Calculated properties

Q: What does r2SCAN give for an O atom (bonded to 1 Ga and 2 Zn; 3.60 Å from the defect) at an O vacancy (charge 0; the missing O was bonded to 1 Ga and 3 Zn; nearest metals Zn at 1.7 Å, Zn at 1.7 Å, Zn at 1.9 Å, Ga at 2.1 Å and Ga at 3.3 Å) in amorphous In-Ga-Zn-O (In:Ga:Zn = 1:3:6) (remark: such values missed their lab check; a learned potential made the glass)?
A: The ¹⁷O QCC (C_Q) is 4.53 MHz and the electric field gradient asymmetry parameter is 0.76.

Q: What does r2SCAN on HSE06 geometries give for Auᵢ in 4H-SiC in P6₃mc (4H polytype, charge 0, spin 1/2, about C1 symmetry, nucleus: C with 4 Si at 1.79 to 1.90 Å, 1.79 Å from the atom with the most spin) (remark: this charge is never the stable one)?
A: The spin density integrated over the atom's Voronoi cell is 0.048 electrons.

Q: What does LAK with a full core hole on r2SCAN geometries give for an O atom (neighbours Ga at 1.88 Å (which has 4 O), Zn at 1.98 Å (4 O), Zn at 2.04 Å (4 O), In at 2.48 Å (6 O)) in amorphous In-Ga-Zn-O (In:Ga:Zn = 1:2:1) (pristine structure from quench run 6, 1 eV line broadening, absolute energy scale set by the measured peak of ZnO) (remark: such values missed their lab check; a learned potential made the glass)?
A: The O K-edge absorption threshold (taken at a cross-section of 0.25 Mb) is 532.19 eV, the O K-edge XAS centroid (528–548 eV) is 538.19 eV, the photon energy of the 1st of 2 absorption maxima at the oxygen K edge is 534.6 eV and the energy position of oxygen K-edge XANES peak 2 of 2 is 539.0 eV.

Task: estimate the LAK with a full core hole on r2SCAN geometries result for an O atom (of a hydroxyl; neighbours Ga at 1.83 Å (which has 4 O), Ga at 2.06 Å (5 O); H at 0.973 Å; 0.97 Å from the defect) at interstitial H (charge +1; as a hydroxyl; nearest metals Ga at 2.4 Å, Zn at 2.6 Å, Ga at 2.6 Å, Zn at 3.1 Å and Ga at 3.1 Å) in non-crystalline Ga-Zn oxide of metal composition Ga:Zn = 5:1 (spectrum broadened by 1 eV, photon energies calibrated using the experimental ZnO peak) (remark: not checked against measurements; a learned potential made the glass; includes a lasting rearrangement of the glass).
Answer: absolute height of the 1st of 3 peaks in the oxygen K-edge absorption spectrum 1.61 Mb, σ_abs at O K-edge peak 2 of 3 0.66 Mb and O K-edge absorption cross section at the 3rd of 3 peaks 0.75 Mb

Q: What does PBEsol on HSE06 geometries give for the Cuᵢ–Ge_Si pair in alpha-quartz SiO₂ in P3₂21 (charge +2, spin 1/2, about C1 symmetry, nucleus: Si with 4 O at 1.57 to 1.69 Å, 2.75 Å from the atom with the most spin) (remark: the isotropic part lacks core polarization)?
A: The ²⁹Si a_iso is 4.82 MHz and the anisotropic ²⁹Si hyperfine constant b (A∥ = a + 2b) is -0.41 MHz.

Q: What does ωB97M-V//ωB97X-D3(BJ) give for the gas-phase addition Mo((CH3)3CN)2(N(CH3)2)2 + SiH4 → MoH(SiH3NC(CH3)3)((CH3)3CN)(N(CH3)2)2 (remark: not checked against measurements; part of the path wasn't followed, so the barrier may be higher)?
A: The H(TS) − H(separated reactants) at 298 K on the singlet (S = 0) surface is 71.6 kJ/mol.

Task: estimate the result of a mean-field microkinetic model on rev-vdW-DF2 (worse than guessing on published processes) for the Co/Si-terminated CoSi₂(110) surface dosed with Co(tmeda)Cl₂ and then SiH₃N(CH₃)₂ during thermal ALD of CoSi₂ (doses: 10 Pa for 2 s then 100 Pa for 10 s, with 5 s purges, tmeda: tetramethylethylenediamine) (remark: this model missed its lab check; growth from the precursor alone may be false; the model has no sink for the precursor's carbon, so any that stays limits growth; some by-products' volatility is assumed; self-limited growth, with solid C favoured; the amount may depend on the film's assumed reach).
Answer: net Co gain per ALD cycle at a substrate temperature of 300 °C 16 atoms/nm², net Si gain per ALD cycle at a substrate temperature of 300 °C 33 atoms/nm², net Co gain per ALD cycle at a substrate temperature of 400 °C 17 atoms/nm² and net Si gain per ALD cycle at a substrate temperature of 400 °C 34 atoms/nm²

Task: estimate the PW6B95-D3(BJ)//ωB97X-D3(BJ) result for the gas-phase reaction Ti(NH₂)₃F + NH₃ → Ti(NH₂)₄ + HF (remark: the same calculation in ωB97M-V missed its lab check on transition metals' reaction enthalpies).
Answer: H(products) − H(reactants) at 298 K 119.1 kJ/mol

Task: estimate the optB88-vdW on rev-vdW-DF2 geometries result for an ordered monolayer of the alcohol C10H5F17O (R-OH → RO* + H*, R = 1H,1H,2H,2H-perfluorodecyl, H* on a surface anion) on clean AlN(101̄0) surface (molecular coverage 2.59 nm⁻², 2 per periodic cell) (remark: not checked against measurements).
Answer: per-molecule reaction energy ΔEr (from the uncoated surface and gaseous reactant, ΔEr < 0 favorable) -4.48 eV

Task: estimate the r2SCAN result for the S_As–N_As pair in zincblende GaAs (charge +1, Cs symmetry, local vibrational mode: the 2nd highest of 3) (remark: the cell may be too small).
Answer: kinetic energy distribution (KED) fraction for the N atom in the defect 0.94 and angular deviation from ⟨110⟩ of the motion of the nitrogen atom in the defect 0 degrees

Q: What does r2SCAN+rVV10 give for HF-treated TiO₂ anatase (001) (bare before treatment, 5.5 HF/nm² adsorbed) (surface area of 1.28 nm² per cell) (remark: a rebuilt layer, which a real surface needn't reach; from a provisional projection; the starting surface has a lower form)?
A: The initial mean ICOHP of intact Ti–O backbonds, surface Ti later bonded to 1 added F is -4.56 eV and the mean ICOHP per intact Ti–O back bond in the modified surface, surface Ti carrying 1 added F is -4.55 eV.

Q: What does r2SCAN ΔSCF give for B on In's site next to interstitial H in zinc-blende InP in F-43m (charge +1, atom: P with 1 B at 1.96 Å and 3 In at 2.64 to 2.66 Å, 2.0 Å from the defect) (remark: such values missed their lab check, which had only other elements; one k-point can split like atoms by about 0.3 eV)?
A: The P 2p core-level shift relative to the perfect crystal is 0.74 eV, the initial-state contribution to the P 2p core-level shift relative to the perfect crystal is 0.70 eV and the screening contribution to the P 2p binding-energy shift with respect to the pristine crystal is 0.04 eV.

Task: estimate the PBEsol ΔSCF on HSE06 geometries result for an O atom (bonded to 3 Hf at 1.96 to 2.20 Å; 4.5 Å from the defect's centre; 2.2 Å into the amorphous HfO2 from the interface) at an O vacancy (charge 0; 2.7 Å into the amorphous HfO2 from the interface) in a stack of HfO2 on Si(001) (remark: atoms' shifts narrowly missed their lab check; one small model of the interface).
Answer: ΔBE (O 1s, same atom, with defect minus without) 0.03 eV, O 1s initial-state shift referenced to the same atom without the defect 0.03 eV and core-hole screening contribution to the O 1s shift with respect to the same atom in the absence of the defect 0.00 eV

Task: estimate the HISS result for interstitial H in amorphous In2O3 (in cells of 150 atoms) (structure 1, 150 atoms per cell, EF = EC, μ = ½E(H₂)) (remark: a learned potential made the glass; the activation energy is too high, to judge by measurements on In-Ga-Zn oxides).
Answer: ΔEf(min) + ΔEm(long-range) for charge state +1 -0.15 eV

Task: estimate the PW6B95-D3(BJ)//ωB97X-D3(BJ) result for the gas-phase protolysis PtCl2(CO)2 + H2O2 → Pt(OOH)Cl(CO)2 + HCl (remark: the same calculation in ωB97M-V missed its lab check on transition metals' reaction enthalpies).
Answer: H(products) − H(reactants) at 298 K 61.3 kJ/mol

Q: What does PBEsol on HSE06 geometries give for interstitial Rh in beta-Si3N4 in P63/m (charge 0, spin 1/2, about C1 symmetry, nucleus: N with 3 Si at 1.75 to 1.76 Å and 1 Rh at 2.41 Å, 2.41 Å from the atom with the most spin)?
A: The ¹⁴N Fermi contact hyperfine constant is 17.9 MHz, the axial part b of the ¹⁴N hyperfine interaction (A∥ = a_iso + 2b) is 4.00 MHz, the e²Qq/h (¹⁴N) is -1.28 MHz and the spin density integrated over the atom's Voronoi cell is 0.077 electrons.